DFT results

* Cl3CsPd (space group Ibam), Cu on the Pd site (Cu(Pd)), on 1 of 8 sublattice sites: HSE06+SOC computed E_LUMO − E_HOMO 2.794 eV, total magnetization of the cell 0.999 Bohr magnetons, largest local spin magnetic moment μ_spin 0.599 Bohr magnetons, max. abs. orbital moment on a single atom 0.113 Bohr magnetons
* Mo4As3P (space group Pm): PBEsol computed bandgap 0.00 eV
* O5PTa (space group P4/nmm), neutral Ta vacancy (V(Ta)), vs. pure elements, 28 atoms/cell: PBEsol E_f 19.34 eV
* BaBi2O6 (space group Fddd), (010) surface, 4.0 Å thick layer: HSEsol ionization potential 7.84 eV
* Cr2Hf2N6NbTa (space group C2): PBEsol V/N 10.3 A^3/atom
* Al3GaInN5 (space group Imm2), neutral Ga antisite on the In site (Ga(In)), vs. pure elements, 50 atoms/cell: r2SCAN E_f -1.29 eV
* InLa3O3 (space group C2/m), neutral interstitial C (C(i)), vs. pure elements, 28 atoms/cell: PBEsol (remark: doubtful: it relaxed to a cell whose proportions differ from the given one's by over 8%) E_f 1.53 eV
* HfTe2 (space group P-3m1), (0001) biaxial strain, ε_∥ = -2.4%: optB88-vdW electronic density of states near the Fermi level (within about 0.4 eV) 0.304 states/eV per atom
* Mg5P8 (space group C2/m), neutral P vacancy (V(P)) (site 3 of 3), supercell size: 26 atoms, chemical potential limit: P-rich: rSCAN (remark: doubtful: it includes the strain energy of another functional's geometry) E_f 1.70 eV
* AsLa2O2SbZn2 (space group P4mm), In on the Zn site (In(Zn)), on 1 of 8 sublattice sites: optB88-vdW (remark: doubtful: it includes the strain energy of another functional's geometry) energy of substitution 1.13 eV
* Ba3GaO5 (space group I4/mcm), F on the O site (F(O)) (14-fold site), on 1 of 20 sublattice sites: HSEsol electronic density of states near the Fermi level (within about 0.4 eV) 0.729 states/eV per atom
* At6Cs2Po (space group Fm-3m), Al on the Po site (Al(Po)), on 1 of 4 sublattice sites: PBEsol (remark: doubtful) total magnetization of the cell 0.457 Bohr magnetons, largest local spin magnetic moment μ_spin 0.036 Bohr magnetons